1. CrCs$_{2}$Cl$_{2}$F$_{4}$ (I4/mmm): r2SCAN+U+rVV10 ΔH$_{f}$ -2.6 eV per atom
2. HfMnCo4 (F-43m): r²SCAN ΔH$_{f}$ -0.3 eV per atom
3. SnGa$_{5}$Mg$_{4}$ (P4/mmm): r²SCAN ΔH$_{f}$ 0.0 eV per atom
4. GaIr$_{2}$ (P2/m): r²SCAN ΔH$_{f}$ -0.3 eV per atom
5. Al$_{2}$Au$_{3}$Y (Cmmm): r²SCAN ΔH$_{f}$ -0.7 eV per atom
6. HfBa$_{4}$As$_{4}$ (P4$_{2}$/nmc): r2SCAN+rVV10 ΔH$_{f}$ -1.3 eV per atom
7. SnNa$_{3}$As$_{3}$ (Cm): r2SCAN+rVV10 ΔH$_{f}$ -0.4 eV per atom
8. LiGaP2Se6 (P-31c, #163): r2SCAN+rVV10 ΔH$_{f}$ -0.5 eV per atom
9. Ca2Mg3Zn4 (Cmce): r²SCAN ΔH$_{f}$ -0.2 eV per atom
10. Cu3CoSe4 (P-43m): r²SCAN ΔH$_{f}$ -0.2 eV per atom
11. Fe$_{2}$Cs$_{3}$Cl$_{9}$ (P6$_{3}$/mmc): r2SCAN+U+rVV10 ΔH$_{f}$ -1.7 eV per atom
12. Cu$_{3}$Sb$_{2}$ (Ibam): r²SCAN ΔH$_{f}$ 0.1 eV per atom
13. Nb$_{2}$ZrSb (Cmcm): r²SCAN ΔH$_{f}$ -0.4 eV per atom
14. HfZrPd2Cu2In2 (P-4m2): r²SCAN ΔH$_{f}$ -0.5 eV per atom
15. FeV$_{4}$ (C2/m): r²SCAN ΔH$_{f}$ 0.0 eV per atom
16. ScZr4TiSi4 (P4/m): r²SCAN ΔH$_{f}$ -0.9 eV per atom
17. VLa$_{2}$CaO$_{6}$ (P2$_{1}$/c): r2SCAN+U ΔH$_{f}$ -3.4 eV per atom
18. RaGeF$_{6}$ (R$\bar{3}$): r²SCAN ΔH$_{f}$ -3.4 eV per atom
19. ScTl$_{3}$Sb$_{2}$Se$_{6}$ (C2/m): r2SCAN+rVV10 ΔH$_{f}$ -0.7 eV per atom
20. iron(III) vanadate (FeVO$_{4}$) (C2/m): r2SCAN+U ΔH$_{f}$ -2.0 eV per atom [measured: FeVO4 (P-1): formation enthalpy = -277.72 kcal/mol (298 K)]
21. Hg$_{2}$NaO$_{2}$Cl (P6$_{2}$22): r²SCAN ΔH$_{f}$ -1.0 eV per atom
22. Ti$_{3}$C$_{2}$Sb (P6$_{3}$/mmc): r²SCAN ΔH$_{f}$ -0.9 eV per atom
23. Mn$_{4}$BiSe$_{8}$ (R$\bar{3}$m): r2SCAN+rVV10 ΔH$_{f}$ -0.6 eV per atom
24. BaMgZnAl2 (Imm2): r²SCAN ΔH$_{f}$ -0.2 eV per atom